DFT results

GaPd2Mg8 (space group Cm, #8) by r2SCAN => orbital-resolved DOS at E_F for Pd 4d (eV⁻¹ per Pd atom) 0.077, orbital-resolved DOS at E_F for Ga 4s (eV⁻¹ per Ga atom) 0.041, orbital-resolved DOS at E_F for Ga 4p (eV⁻¹ per Ga atom) 0.48
GdRb2CsF6 (space group C2/m, #12) by r²SCAN shifted to the HSE06 gap => direct absorption onset at α = 1 μm⁻¹ 8.27 eV, calculated excess of the optical onset over the energy gap 0.63 eV, direct absorption onset at α = 10 μm⁻¹ 9.16 eV, absorption coefficient at 589 nm from direct transitions 0.00 per μm, ideal solar cell efficiency for a 0.5 μm thick absorber with direct absorption only 0.0 %
Sn2MnCl6 (space group P4_2/mnm, #136) by r²SCAN+U+rVV10 => energy above hull (E_hull) 69 meV atom⁻¹, ρ 3.31 g/cc, E_form (SOC) -1.231 eV per atom
SnPd6Mn2 (space group P-1, #2) by r2SCAN => ΔE_f -0.45 eV per atom